We ran r²SCAN on a C dopant on a Si site complexed with a P dopant on a Si site ($\mathrm{C_{Si}}$–$\mathrm{P_{Si}}$) in beta-Si$_3$N$_4$ in P6$_3$/m (C1-symmetric defect with net charge -3) (remark: the defect has a further local mode, which wasn't calculated; further local modes may be missing) and found that its shortest P–N bond length at the defect is 1.527 Å, its ⟨d(C–N)⟩ over 2 N neighbors of the defect C is 1.519 Å and its total spin magnetic moment is 0 μB.